[PBEsol] cubic Si (Fd3̄m, #227), under hydrostatic tension: hydrostatic tensile stress at a mean linear strain of 12% = 14.7 GPa, hydrostatic tensile stress at a mean linear strain of 14% = 14.9 GPa, hydrostatic tensile stress at a mean linear strain of 16% = 14.9 GPa, hydrostatic tensile stress at a mean linear strain of 18% = 14.6 GPa
[PBEsol] cubic TiN (Fm3̄m, #225), under hydrostatic tension: hydrostatic tensile stress at a mean linear strain of 0.8% = 6.83 GPa, hydrostatic tensile stress at a mean linear strain of 2% = 15.7 GPa, hydrostatic tensile stress at a mean linear strain of 4% = 27.5 GPa
[r2SCAN] hexagonal GaN (P6₃mc, #186), wurtzite phase, under negative hydrostatic pressure: hydrostatic tensile stress at a mean linear strain of 12% = 31.0 GPa, hydrostatic tensile stress at a mean linear strain of 12.5% = 31.0 GPa
[RPBE] Al (Fm-3m), in hydrostatic tension: hydrostatic tensile stress at a mean linear strain of 12% = 11.2 GPa, hydrostatic tensile stress at a mean linear strain of 14% = 11.3 GPa, hydrostatic tensile stress at a mean linear strain of 16% = 11.2 GPa, hydrostatic tensile stress at a mean linear strain of 18% = 11.0 GPa